pristine surface of amorphous Al₂O₃, surface Al atom (bonded to 4 O; 2.4 Å below the adsorbate-free surface's top heavy atom) beside reacted HfCl4 (split into Cl3Hf (on Al and O) and Cl (on Al)), surface coverage 0.90 nm⁻² | r2SCAN on r2SCAN+rVV10 geometries (remark: one small patch, and a learned potential made the glass; other products may be lower) | Bader charge of Al (ground state): 2.48 e | Bader charge of Al (with the core hole, counting its charge): 2.94 e